DFT results

Formula	Space group	Case	Method	Remark	Result
Bi₇O₂₈Si₈W	P1	-	r2SCAN	-	density 6.61 g/cm³; energy above competing phases 117 meV/atom; cohesive energy 5.43 eV/atom
Tl₅Y₃	Cmcm	-	r2SCAN	-	shear modulus 24 GPa; Young's modulus 64 GPa
tetragonal SiS2	I-42d	F on S's site	r2SCAN, against HSE06's band edges	-	defect's donor level, below the conduction-band bottom 2.16 eV; defect's acceptor level, above the valence-band top 2.94 eV; defect's deepest level, from the nearer band edge 2.04 eV
potassium tetraiodozincate (K₂ZnI₄)	P2₁/m	-	r2SCAN	-	volume 42.0 Å³/atom
MgCu2-type Pt₂Tm	-	-	r2SCAN	+1.34 eV on another face	adsorption energy of H less that of CO by r2SCAN 1.64 eV
Cu₉In₃La₂	Pnnm	-	r2SCAN	-	calculated band gap 0.00 eV
Cu2ZnSnTeSe3	Cm	-	r2SCAN+rVV10	-	elongation of the equilibrium shape 1.02; flatness of the equilibrium shape 1.14; share of the equilibrium shape on its main form of face 18 %; mean surface energy of the equilibrium shape 0.53 J/m²; formation energy of a 5 nm particle -0.293 eV per atom; sphericity of the equilibrium shape 0.95
CrCu₄₇Sn₁₆	Cm	-	r2SCAN	-	energy of formation 0.04 eV/atom